First-principles data

compound & symmetry & functional & bulk modulus [GPa] \\
\hline
BO$_{4}$V$_{2}$ & Pnma, no. 62 & r2SCAN meta-GGA & 172 \\
Al$_{2}$Cu$_{2}$NbTa & Amm2, no. 38 & r2SCAN meta-GGA & 177 \\
C$_{3}$Hf$_{2}$N$_{3}$TaZr$_{3}$ & P2/m, no. 10 & GGA-PBEsol & 275 \\
In$_{14}$NbTe$_{14}$ & P$\bar{1}$, no. 2 & r2SCAN+rVV10 & 28 \\